one added water molecule (whole or as two hydroxyls) in amorphous InGaZnO4 (cooled at 3 K/ps) (at a site beside a void where it rests at charge 0 as two hydroxyls, with O bonded to In at 2.18 Å, In at 2.31 Å, Zn at 2.38 Å, and O bonded to Zn at 2.05 Å, In at 2.12 Å, In at 2.38 Å, Fermi level at the conduction band minimum, against water vapour) was studied in HSE06 (remark: a learned potential made the glass; not checked against measurements, and a related check on crystals missed; without dispersion; one site in one model), where its formation energy (charge 0) equals -0.38 eV.